Calculated properties

## amorphous indium gallium zinc oxide with an atomic ratio of In:Ga:Zn = 5:1:6, O atom (neighbours Zn at 1.91 Å (which has 4 O), Zn at 1.92 Å (3 O), In at 2.07 Å (5 O); 2.58 Å from the defect) at interstitial H (charge 0; as H on metal; nearest metals Zn at 1.7 Å, Zn at 1.8 Å, Ga at 2.9 Å, In at 3.0 Å and Zn at 3.1 Å)
HSE06 on r²SCAN geometries results
remark: a learned potential made the glass; the structure isn't a minimum in HSE06; this form is never the stable one in HSE06
s-orbital spin population in the atom's PAW sphere: 0.003 electrons
l = 1 projected spin population in the atom's PAW augmentation sphere: 0.124 electrons

## amorphous In-Ga-Zn oxide (In:Ga:Zn = 3:2:1), Ga atom (neighbours O at 1.84, 1.87 and 1.87 Å; nearest metal Ga at 3.17 Å; 1.9 Å from the defect) with the most spin in its sphere at an O vacancy (charge +1; the missing O was bonded to 1 In, 1 Ga and 1 Zn; nearest metals Ga at 1.9 Å, Zn at 2.5 Å, In at 2.6 Å, In at 3.1 Å and Ga at 3.4 Å)
r2SCAN results
remark: a learned potential made the glass; it may ionize in a larger cell; this form is never the stable one in HSE06
s-orbital spin population in the atom's PAW sphere: 0.128 electrons
l = 1 projected spin population in the atom's PAW augmentation sphere: 0.112 electrons
n<sub>d</sub>↑ − n<sub>d</sub>↓ in the atom's PAW sphere: 0.003 electrons